Computed values

formula  case  functional  remark  log10[uptake rate on W(110) / uptake rate on SiO$_2$] at 150 °C  log10[uptake rate on W(110) / uptake rate on SiO$_2$] at 250 °C  log10[uptake rate on W(110) / uptake rate on SiO$_2$] at 350 °C
clean W(110) vs. amorphous SiO$_2$ with 4.1 OH/nm²  initial uptake of HfCl4 after the inhibitor acetylacetone (enol) (100 Pa; a layer with a one-molecule gap in each cell wherever it stays), partial pressure of the precursor: 10 Pa  transition-state theory on r2SCAN+rVV10 (no better than guessing on published processes)  this method missed its lab check on sticking probabilities; first steps on ideal surfaces, not a film's selectivity; one patch of a glass that a learned potential made; the slab has a lower form; this approach missed its lab check on selectivity; uptake on W(110) may be too high  0.0  0.0  0.0